Calculated properties

## orthorhombic Ca3ScSe4 [No. 65]
r2SCAN results
magnetization M: 0.02 μ_B/atom